Crystal; System; Method; Remark; Result
amorphous InGaZnO4; "O atom (bonded to 2 In, 1 Ga and 1 Zn; to 1 In, 1 Ga and 1 Zn without the defect; 2.60 Å from the defect) at an O vacancy holding two H (charge +2; as one H on metal and a hydroxyl; the missing O was bonded to 3 In and 1 Zn; nearest metals In at 2.0 Å, In at 2.3 Å, In at 2.4 Å, Zn at 2.4 Å and Zn at 3.0 Å)"; DFT (r2SCAN); "such values missed their lab check; a learned potential made the glass; the sign means little, as η is near 1"; "¹⁷O C_Q -2.47 MHz; asymmetry parameter of the nuclear quadrupole interaction 0.95"
amorphous oxide of In and Ga in the atomic ratio 1:1; O atom (bonded to 2 In and 2 Ga at 1.87 to 2.29 Å), defect-free quenched configuration #4; HSE06 on r²SCAN geometries; "such values missed their lab check; a learned potential made the glass"; ¹⁷O C_Q 3.11 MHz
amorphous indium gallium zinc oxide with an atomic ratio of In:Ga:Zn = 1:1:4; "O atom (bonded to 1 In, 1 Ga and 2 Zn; 3.05 Å from the defect) at interstitial H (charge -1; as H on metal; nearest metals Zn at 1.7 Å, Zn at 1.7 Å, In at 2.8 Å, Ga at 3.0 Å and Zn at 3.4 Å)"; LAK on r²SCAN geometries; "such values missed their lab check; a learned potential made the glass; usually not the lowest form at this charge"; ¹⁷O C_Q 1.78 MHz
amorphous indium gallium zinc oxide with an atomic ratio of In:Ga:Zn = 2:1:1; "O atom (bonded to 3 In; 3.85 Å from the defect) at interstitial H (charge -1; as a hydroxyl; nearest metals Zn at 2.5 Å, Zn at 2.6 Å, Ga at 2.7 Å, In at 2.8 Å and Ga at 3.0 Å)"; HSE06 on r²SCAN geometries; "such values missed their lab check; a learned potential made the glass; the structure isn't a minimum in HSE06; metals trap two of the electrons, and in HSE06 such forms are almost never as stable as charge +1; includes a lasting rearrangement of the glass"; ¹⁷O C_Q 5.99 MHz
amorphous indium gallium zinc oxide with an atomic ratio of In:Ga:Zn = 5:1:3; "O atom (bonded to 2 In and 2 Zn; 3.17 Å from the defect) at an O vacancy holding two H (charge +2; as one H on metal and a hydroxyl; the missing O was bonded to 3 In and 1 Zn; nearest metals In at 2.1 Å, In at 2.1 Å, In at 2.6 Å, Zn at 2.7 Å and In at 3.6 Å)"; LAK on r²SCAN geometries; "such values missed their lab check; a learned potential made the glass; includes a lasting rearrangement of the glass"; ¹⁷O C_Q -2.15 MHz
amorphous In-Ga-Zn oxide (In:Ga:Zn = 2:1:3); "O atom (bonded to 1 In, 1 Ga and 2 Zn; 3.46 Å from the defect) at interstitial H (charge +1; as a hydroxyl; nearest metals Zn at 2.5 Å, Zn at 2.5 Å, In at 2.7 Å, Zn at 2.7 Å and In at 3.0 Å)"; HSE06 on r²SCAN geometries; "such values missed their lab check; a learned potential made the glass"; ¹⁷O C_Q -2.76 MHz
amorphous indium gallium zinc oxide with an atomic ratio of In:Ga:Zn = 4:2:3; "O atom (bonded to 1 In, 1 Ga and 2 Zn; to 1 Ga and 2 Zn without the defect; 3.51 Å from the defect) at an O vacancy holding two H (charge +2; as one H on metal and a hydroxyl; the missing O was bonded to 3 In; nearest metals In at 2.1 Å, In at 2.5 Å, Zn at 2.8 Å, In at 2.9 Å and Zn at 3.4 Å)"; LAK on r²SCAN geometries; "such values missed their lab check; a learned potential made the glass"; ¹⁷O C_Q -2.85 MHz
amorphous indium gallium zinc oxide with an atomic ratio of In:Ga:Zn = 1:1:2; O atom (bonded to 1 In, 1 Ga and 1 Zn at 1.83 to 2.03 Å), defect-free quenched configuration #6; r²SCAN with semicore states; "such values missed their lab check; a learned potential made the glass"; ¹⁷O C_Q 5.18 MHz
amorphous In-Ga-Zn oxide (In:Ga:Zn = 3:1:2); "O atom (bonded to 1 In, 1 Ga and 1 Zn; 3.53 Å from the defect) at an O vacancy (charge +2; the missing O was bonded to 2 In and 1 Ga; nearest metals In at 2.2 Å, In at 2.5 Å, Ga at 3.0 Å, Ga at 3.1 Å and In at 3.3 Å)"; LAK on r²SCAN geometries; "such values missed their lab check; a learned potential made the glass; includes a lasting rearrangement of the glass"; ¹⁷O C_Q 3.95 MHz
amorphous oxide of In and Zn in the atomic ratio 1:3; "O atom (bonded to 1 In and 3 Zn; 2.47 Å from the defect) at interstitial H (charge -1; as H on metal; nearest metals Zn at 1.6 Å, Zn at 1.8 Å, Zn at 1.8 Å, Zn at 2.5 Å and Zn at 3.3 Å)"; LAK on r²SCAN geometries; "such values missed their lab check; a learned potential made the glass; usually not the lowest form at this charge"; ¹⁷O C_Q 1.63 MHz
amorphous oxide of In and Ga in the atomic ratio 2:1; "O atom (neighbours Ga at 1.91 Å (which has 4 O), Ga at 1.98 Å (5 O), In at 2.27 Å (6 O), In at 2.40 Å (3 O); 2.51 Å from the defect) at an O vacancy holding one H (charge -1; as H on metal; the missing O was bonded to 2 In and 1 Ga; nearest metals In at 1.4 Å, In at 1.9 Å, Ga at 2.2 Å, In at 3.4 Å and In at 3.4 Å)"; DFT (r2SCAN); "such values missed their lab check; a learned potential made the glass; metals trap two of the electrons, and in HSE06 such forms are almost never as stable as charge +1"; "¹⁷O C_Q -4.43 MHz; asymmetry parameter of the nuclear quadrupole interaction 0.59"
amorphous Ga2O3; O atom (bonded to 3 Ga at 1.85 to 1.93 Å), defect-free quenched configuration #4; DFT (r2SCAN); "such values missed their lab check; a learned potential made the glass"; "¹⁷O C_Q 4.40 MHz; asymmetry parameter of the nuclear quadrupole interaction 0.14"
amorphous In2O3; "O atom (bonded to 3 In; to 4 In without the defect; 3.07 Å from the defect) at an O vacancy holding one H (charge -1; as H on metal; the missing O was bonded to 3 In; nearest metals In at 2.1 Å, In at 2.4 Å, In at 2.5 Å, In at 3.2 Å and In at 3.6 Å)"; DFT (r2SCAN); "such values missed their lab check; a learned potential made the glass; it may ionize in a larger cell; metals trap two of the electrons, and in HSE06 such forms are almost never as stable as charge +1; includes a lasting rearrangement of the glass"; "¹⁷O C_Q 5.50 MHz; asymmetry parameter of the nuclear quadrupole interaction 0.83"
amorphous indium gallium zinc oxide with an atomic ratio of In:Ga:Zn = 2:2:1; "O atom (bonded to 2 In and 1 Ga; 3.17 Å from the defect) at interstitial H (charge -1; as H on metal; nearest metals In at 1.9 Å, In at 2.0 Å, In at 2.8 Å, In at 3.1 Å and In at 3.4 Å)"; HSE06 on r²SCAN geometries; "such values missed their lab check; a learned potential made the glass; usually not the lowest form at this charge"; ¹⁷O C_Q 3.53 MHz